| Compound | Symmetry | System | Functional | Calculated minimum direct band gap [eV] |
|---|---|---|---|---|
| Zr3GeO8 | I-42m | +2.4% isotropic strain within the (001) plane | HSE06@PBE | 5.928 |
| BeZnSeTe | P3m1 | -1.5% biaxial strain in the (0001) plane | HSE06@PBE | 2.048 |